With PBEsol on rescaled r2SCAN geometries, we obtain for cleavage along a (0001) plane doped with Cu at Ru sites in Ru in P63/mmc, no. 194 (Γ_Cu = 5.26 nm⁻² (1 per 3 primitive 2D cells), cell charge q = 0, cleaved between atomic planes spaced by 2.13 Å) (remark: the same calculation in r2SCAN missed its lab check) a change in relaxed work of separation per Cu atom (bulk-to-surface segregation energy, negative if embrittling) of -0.91 eV and a relative change in relaxed W_sep vs. the pure crystal of -12.6 %.